Computed values

formula	method	remark	κ_AF(300 K) [W m-1 K-1]	thermal diffusivity coefficient at room temperature [mm²/s]
amorphous silicon phosphorus oxide (Si0.7P0.3O2.15)	r2SCAN+rVV10	a learned potential made the glass; this method failed its lab check; its conductivities tend to be low	0.832	0.477
amorphous silicon lanthanum hafnium oxide (Si0.37La0.36Hf0.27O1.82)	r2SCAN+rVV10	a learned potential made the glass; this method failed its lab check; its conductivities tend to be low	0.627	0.296
amorphous silicon aluminum sodium boron oxide (Si0.52Al0.2Na0.16B0.12O1.6)	r2SCAN+rVV10	a learned potential made the glass; this method failed its lab check; its conductivities tend to be low	0.793	0.445
amorphous Te-Ge-Si (18 at.% Ge and 12 at.% Si, balance Te)	r2SCAN+rVV10	a learned potential made the glass; this method failed its lab check; its conductivities tend to be low	0.121	0.108
amorphous Ge38Se62	r2SCAN+rVV10	a learned potential made the glass; this method failed its lab check; its conductivities tend to be low	0.176	0.129
amorphous Si0.176C0.824:H (26 at.% H, 2.072 g/cm3)	r2SCAN+rVV10	a learned potential made the glass; this method failed its lab check; its conductivities tend to be low	0.958	0.534
amorphous ITO (In:Sn = 71:29)	r2SCAN+rVV10	a learned potential made the glass; this method failed its lab check; its conductivities tend to be low	0.802	0.324
amorphous HfAlSiON (18.6 at.% Hf, 14.5 at.% Al, 4.1 at.% Si, 54.7 at.% O and 8.2 at.% N)	r2SCAN+rVV10	a learned potential made the glass; this method failed its lab check; its conductivities tend to be low	0.817	0.336
amorphous Ta-Nb-Hf-O (cation ratio Ta:Nb:Hf = 78:12:10)	r2SCAN+rVV10	a learned potential made the glass; this method failed its lab check; its conductivities tend to be low	0.673	0.309
amorphous Si0.58C0.111N0.309:H (19 at.% H, 2.020 g/cm3)	r2SCAN+rVV10	a learned potential made the glass; this method failed its lab check; its conductivities tend to be low	0.644	0.404
amorphous Si67Ca33 oxynitride with 18% N	r2SCAN+rVV10	a learned potential made the glass; this method failed its lab check; its conductivities tend to be low	0.877	0.442
amorphous tantalum aluminum niobium hafnium oxide (Ta0.55Al0.18Nb0.16Hf0.11O2.265)	r2SCAN+rVV10	a learned potential made the glass; this method failed its lab check; its conductivities tend to be low	0.693	0.312
amorphous S-Sb-Te-Ag (33 at.% Sb, 17 at.% Te and 11 at.% Ag, balance S)	r2SCAN+rVV10	a learned potential made the glass; this method failed its lab check; its conductivities tend to be low	0.173	0.124
amorphous SiCaON (29.3 at.% Si, 13.8 at.% Ca, 26.2 at.% O and 30.8 at.% N)	r2SCAN+rVV10	a learned potential made the glass; this method failed its lab check; its conductivities tend to be low	0.978	0.478
amorphous Se-Sb-Ag (39 at.% Sb and 5 at.% Ag, balance Se)	r2SCAN+rVV10	a learned potential made the glass; this method failed its lab check; its conductivities tend to be low	0.176	0.131
amorphous Se-Sb-As (19 at.% Sb and 9 at.% As, balance Se)	r2SCAN+rVV10	a learned potential made the glass; this method failed its lab check; its conductivities tend to be low	0.148	0.112